LaScO3 (P63/mmc), +1% uniaxial strain along [0001] by GGA-PBEsol -> unit-cell edge length a 3.725 Å, c lattice constant 12.35 Å, theoretical density 5.191 g/cm^3, mean nearest-neighbour distance 2.127 Å, shortest Sc–neighbor distance in the first coordination shell 2.030 Å, maximum distance from Sc to its first-shell neighbors 2.150 Å [measured: unstrained LaScO3 (perovskite, Pnma): density = 5.786 g/cm³ (from unit-cell volume)]
tantalum arsenide TaAs$_2$ (I4/mmm) by AM05 -> density of states within about 0.2 eV of the Fermi energy 0.455 states/eV per atom, mean magnitude of the group velocity on the Fermi surface 8.861 10⁵ m/s